First-principles data

[r²SCAN+rVV10] C7H20Cl3CoN4O5 (Pc, No. 7): average N Bader charge = -1.09 e, average H Bader charge = 0.20 e, average Co Bader charge = 1.23 e, average C Bader charge = 0.34 e, average O Bader charge = -1.08 e, average Cl Bader charge = 0.70 e
[r²SCAN+rVV10] TlBr5 (Cm, No. 8): average Tl Bader charge = 0.74 e, average Br Bader charge = -0.15 e
[r2SCAN meta-GGA] Cu3Zr2Sc (Cmmm, No. 65): average Sc Bader charge = 1.49 e, average Zr Bader charge = 1.24 e, average Cu Bader charge = -1.32 e
[r2SCAN meta-GGA] RhNiHf4 (I422, No. 97): average Hf Bader charge = 0.89 e, average Ni Bader charge = -1.53 e, average Rh Bader charge = -2.04 e
[r²SCAN+U] IrMg2CuO6 (P2_1/c, No. 14): average Cu Bader charge = 1.22 e, average Mg Bader charge = 1.77 e, average Ir Bader charge = 2.25 e, average O Bader charge = -1.17 e
[r²SCAN+rVV10] Ag5GaTe6 (C2/m): average Ag Bader charge = 0.18 e, average Ga Bader charge = 0.65 e, average Te Bader charge = -0.26 e
[r2SCAN meta-GGA] SnZr2Sb3 (P-4m2, No. 115): average Zr Bader charge = 1.45 e, average Sn Bader charge = -0.32 e, average Sb Bader charge = -0.86 e
[r²SCAN+rVV10] Y8P3Te3S (R-3m): average Y Bader charge = 1.61 e, average P Bader charge = -2.22 e, average Te Bader charge = -1.52 e, average S Bader charge = -1.67 e
[r2SCAN meta-GGA] CuNi5 (P-6m2, No. 187): average Ni Bader charge = -0.01 e, average Cu Bader charge = 0.03 e
[r2SCAN meta-GGA] Hg3O2F2 (P21/c): average Hg Bader charge = 1.11 e, average O Bader charge = -0.93 e, average F Bader charge = -0.73 e
[r2SCAN meta-GGA] Rh2HfGa (I4/mmm): average Rh Bader charge = -1.00 e, average Hf Bader charge = 1.73 e, average Ga Bader charge = 0.27 e
[r2SCAN meta-GGA] Y2CoIrGa (Imm2): average Y Bader charge = 1.60 e, average Co Bader charge = -0.81 e, average Ir Bader charge = -1.95 e, average Ga Bader charge = -0.45 e
[r2SCAN meta-GGA] CuLaAs (P6_3/mmc, No. 194): average La Bader charge = 1.49 e, average Cu Bader charge = -0.31 e, average As Bader charge = -1.19 e
[r2SCAN meta-GGA] Mn8N (P4_2/mnm, No. 136): average Mn Bader charge = 0.20 e, average N Bader charge = -1.63 e
[r2SCAN meta-GGA] Sn3Cd3La2 (Pmmm, No. 47): average La Bader charge = 1.29 e, average Cd Bader charge = -0.23 e, average Sn Bader charge = -0.63 e
[r2SCAN meta-GGA] AgRu3Y4 (P4/mmm, No. 123): average Y Bader charge = 1.52 e, average Ru Bader charge = -1.67 e, average Ag Bader charge = -1.09 e
[r2SCAN meta-GGA] Sr3SeO6 (R-3): average Sr Bader charge = 1.61 e, average Se Bader charge = 2.91 e, average O Bader charge = -1.29 e
[r2SCAN meta-GGA] SrCaZn (P4/mmm): average Sr Bader charge = 1.06 e, average Ca Bader charge = 0.95 e, average Zn Bader charge = -2.02 e
[r2SCAN meta-GGA] AmScSe3 (Cmcm, No. 63): average Sc Bader charge = 1.80 e, average Am Bader charge = 1.65 e, average Se Bader charge = -1.15 e
[r2SCAN meta-GGA] Zn3Cu4Mn (R-3m, No. 166): average Mn Bader charge = 0.64 e, average Cu Bader charge = -0.27 e, average Zn Bader charge = 0.14 e
[r2SCAN meta-GGA] EuGe2-type BaSi2: average Ba Bader charge = 1.14 e, average Si Bader charge = -0.57 e
[r2SCAN meta-GGA] ZnPbSiO4 (Pna2_1, No. 33): average Pb Bader charge = 1.44 e, average Zn Bader charge = 1.36 e, average Si Bader charge = 3.30 e, average O Bader charge = -1.53 e
[r2SCAN meta-GGA] Hf4PN3 (P63/mmc): average Hf Bader charge = 1.92 e, average P Bader charge = -1.66 e, average N Bader charge = -2.00 e
[r²SCAN+rVV10] RhRuSb6 (C2/m, No. 12): average Ru Bader charge = -0.51 e, average Rh Bader charge = -0.62 e, average Sb Bader charge = 0.19 e